{"formula": "orthorhombic KCuS", "sg": "Pnma, orthorhombic", "xc": "r2SCAN", "remark": "doubtful", "hole eff. mass (directional harmonic avg.) [m_e]": 0.979}
{"formula": "SrSiAs2", "sg": "I-42d", "xc": "r2SCAN-L", "hole eff. mass (directional harmonic avg.) [m_e]": 0.316}
{"formula": "Na2Li2MgZnTe4", "sg": "Cm", "xc": "HSE06", "hole eff. mass (directional harmonic avg.) [m_e]": 0.539, "modulus of rigidity (Hill average) [GPa]": 13.15, "E_VRH [GPa]": 33.57, "ΔH_mix relative to NaLiZnTe₂ (P3m1) and NaLiMgTe₂ (P3m1) [meV per atom]": 1.729, "VRH Poisson's ratio": 0.277, "polycrystalline longitudinal sound velocity [km s⁻¹]": 3.260}
{"formula": "AgZnVO4", "sg": "I-4", "xc": "r2SCAN", "remark": "doubtful", "hole eff. mass (directional harmonic avg.) [m_e]": 5.779}
{"formula": "tetragonal CdZn₂SSe₂", "sg": "I4̄m2, tetragonal", "xc": "SCAN+rVV10", "hole eff. mass (directional harmonic avg.) [m_e]": 0.290}
{"formula": "triclinic RbCdInIBr₅", "sg": "P1, triclinic", "xc": "r2SCAN", "remark": "doubtful", "hole eff. mass (directional harmonic avg.) [m_e]": 2.082}
{"formula": "monoclinic ZrSnPtS₆", "sg": "Cm, monoclinic", "case": "2D sheet, 1L", "xc": "rVV10", "hole eff. mass (directional harmonic avg.) [m_e]": 0.413}
{"formula": "orthorhombic MgZnGeO₄", "sg": "Imma, orthorhombic", "xc": "HSE06", "remark": "doubtful", "hole eff. mass (directional harmonic avg.) [m_e]": 1.340}
{"formula": "rhombohedral GeBi₂Se₄", "sg": "R3m, rhombohedral", "xc": "r2SCAN+rVV10", "hole eff. mass (directional harmonic avg.) [m_e]": 0.469}
{"formula": "tetragonal Cu₂CdSiS₄", "sg": "I4̄2m, tetragonal", "xc": "r2SCAN+SOC", "hole eff. mass (directional harmonic avg.) [m_e]": 0.651}
{"formula": "KAg2VO4", "sg": "I-42m", "xc": "PBEsol", "hole eff. mass (directional harmonic avg.) [m_e]": 0.963}
{"formula": "monoclinic AsS₂", "sg": "C2, monoclinic", "case": "2D sheet, 1L", "xc": "r2SCAN+D3(BJ)", "hole eff. mass (directional harmonic avg.) [m_e]": 0.535}
{"formula": "Mg2CdZnO4", "sg": "P3m1", "xc": "r2SCAN+D3(BJ)", "hole eff. mass (directional harmonic avg.) [m_e]": 1.099}
{"formula": "AuGaS2", "sg": "Ibam", "xc": "revTPSS", "hole eff. mass (directional harmonic avg.) [m_e]": 0.261}
{"formula": "BaSnPbTe3", "sg": "C2/m", "xc": "r2SCAN", "hole eff. mass (directional harmonic avg.) [m_e]": 0.311, "ΔH_mix relative to BaPb₂Te₃ (P3̄m1) and BaSn₂Te₃ (P3̄m1) [meV per atom]": 1.379}
{"formula": "rhombohedral ordered Cd₀.₇₅Zn₀.₂₅S₀.₂₅Te₀.₇₅", "sg": "R3m, rhombohedral", "xc": "r2SCAN", "hole eff. mass (directional harmonic avg.) [m_e]": 0.231}
{"formula": "triclinic ordered Al₀.₅Ga₀.₅P₀.₂₅As₀.₅Sb₀.₂₅", "sg": "P1, triclinic", "xc": "SCAN", "hole eff. mass (directional harmonic avg.) [m_e]": 0.194}
{"formula": "CsLuTe2", "sg": "P63/mmc", "xc": "PBEsol", "hole eff. mass (directional harmonic avg.) [m_e]": 0.360, "modulus of rigidity (Hill average) [GPa]": 18.07, "E_VRH [GPa]": 45.24, "elastic constant C11 [GPa]": 50.13, "elastic constant C12 [GPa]": 18.67}
{"formula": "tetragonal ordered Mg₀.₅Cd₀.₅Se", "sg": "P4̄m2, tetragonal", "xc": "PBEsol", "hole eff. mass (directional harmonic avg.) [m_e]": 0.331, "ΔH_mix relative to CdSe (F4̄3m) and MgSe (F4̄3m) [meV per atom]": 2.042}
{"formula": "monoclinic LaTl₂BiSe₄", "sg": "P2/m, monoclinic", "xc": "PBEsol", "hole eff. mass (directional harmonic avg.) [m_e]": 0.341, "modulus of rigidity (Hill average) [GPa]": 20.69, "E_VRH [GPa]": 53.18, "maximum phonon frequency at Γ (simulation cell) [1/cm]": 155.3, "VRH Poisson's ratio": 0.285, "polycrystalline longitudinal sound velocity [km s⁻¹]": 3.040}
{"formula": "trigonal MgMn₂O₈", "sg": "P3̄m1, trigonal", "case": "2D sheet, 3 layers thick", "xc": "r2SCAN+D3(BJ)", "remark": "doubtful", "hole eff. mass (directional harmonic avg.) [m_e]": 2.162}
{"formula": "ZrP2O6F2", "sg": "P-3m1", "xc": "r2SCAN-L", "remark": "doubtful", "hole eff. mass (directional harmonic avg.) [m_e]": 2.370}
{"formula": "monoclinic HfTeSe₄", "sg": "P2/m, monoclinic", "case": "2D sheet, 4 layers thick", "xc": "vdW-DF2", "remark": "doubtful", "hole eff. mass (directional harmonic avg.) [m_e]": 0.262}
{"formula": "HgHI", "sg": "P1", "case": "sheet, 1 layer", "xc": "r2SCAN+D3(BJ)", "remark": "doubtful", "hole eff. mass (directional harmonic avg.) [m_e]": 3.275}